DFT results

We ran PET-MAD, anharmonic (SCPH), static frequency at 300 K, on a structure that the potential relaxed and DFT didn't on tetragonal calcium wolframate (temperature: 300) and found that its static ω(Γ) of the lowest optical branch at room temperature (SCPH, MLIP) is 84 cm^-1. When hexagonal Ag1 Br3 Ca1 (P-6c2) (temperature: 300) is calculated with PET-OMAD, anharmonic (SCPH), static frequency at 300 K (on a structure that the potential relaxed and DFT didn't), the static ω(Γ) of the lowest optical branch at room temperature (SCPH, MLIP) is 33 cm^-1.